First-principles data

crystal; system; theory; remark; quadrupole coupling C_Q of ⁷¹Ga [MHz]
amorphous gallium zinc oxide with an atomic Ga:Zn ratio of 5:1; "Ga atom (bonded to 4 O; 3.98 Å from the defect) at interstitial H (charge -1; as a hydroxyl; nearest metals Ga at 2.3 Å, Ga at 2.5 Å, Ga at 2.6 Å, Zn at 2.7 Å and Ga at 2.9 Å)"; LAK on r2SCAN geometries; "such values missed their lab check; a learned potential made the glass; metals trap two of the electrons; the sign means little, as η is near 1"; 14.0